First-principles data

GGA-PBE gives LiNiP2 (P21/c) a volume of 14.1 Å³/atom.
BLYP predicts that purple plague (Al2Au) (Fm-3m) has a density of states within about 0.2 eV of the Fermi level of 0.315 states/eV per atom and a mean Fermi velocity of 11.09 10⁵ m/s.
r²SCAN gives La2ScAlO6 (I4/m) (on the lattice of Lu2ScAlO6) a calculated smallest direct gap of 4.111 eV.
GGA-PBEsol predicts that ordered PdGe0.25Si0.75 (Pmc21) has a density of 8.136 g/cm³, a mean distance to the nearest neighbour of 2.447 Å, a lattice constant a of 3.447 Å, a lattice constant b of 12.26 Å, a lattice constant c of 5.626 Å and a mean distance from the Pd site to its 10 nearest neighbours of 2.671 Å.
PBE+D3(BJ) gives BiSbSTe2 (R3m) a calculated smallest direct gap of 0.524 eV.
GGA-PBE gives YScAl2N4 (R-3m) (remark: doubtful: the gap is so narrow that the bands may be inverted) an electron effective mass of 0.31 m_e.
PET-OMat-S (machine-learned potential) gives CoNi3 (R-3m) a shear modulus (Hill average) of 97.23 GPa, a Young's modulus (Hill average) of 250.5 GPa, an elastic constant C11 of 357.6 GPa, an elastic constant C12 of 132.9 GPa, an elastic constant C13 of 103.8 GPa and an elastic constant C33 of 379.2 GPa.
GGA-PBEsol gives Hf2Zr5CN6 (Cm) (-1.2% biaxial strain in the (001) plane) a lattice constant a of 13.88 Å, a lattice constant b of 3.179 Å, a lattice constant c of 7.945 Å, a density of 9.271 g/cm³, a mean distance to the nearest neighbour of 2.235 Å and a shortest distance from Zr to its first shell of neighbours of 2.242 Å.
GGA-PBEsol predicts that ordered Ta0.5Nb0.5Ga3 (P4/mmm) (+3% biaxial strain in the (001) plane, other dimensions held) has a density of states within about 0.2 eV of the Fermi level of 0.196 states/eV per atom, an energy relative to the unstrained cell of 28.90 meV/atom and a mean in-plane stress, positive in tension of 9.307 GPa.
GGA-PBE gives BiIn2GaSe6 (R3) an electron effective mass of 0.24 m_e.
GGA-PBE gives HfZr2NbO8 (I-4) (-3% uniaxial strain along [001]) a volume of 11.1 Å³/atom.
r²SCAN gives ordered Ta0.5Nb0.5O2 (Pmmm) (-2.4% uniaxial strain along [010]) a lattice constant a of 2.930 Å, a lattice constant b of 6.835 Å, a lattice constant c of 6.985 Å, a density of 8.019 g/cm³, a mean distance to the nearest neighbour of 1.996 Å and a shortest distance from Ta to its first shell of neighbours of 1.979 Å.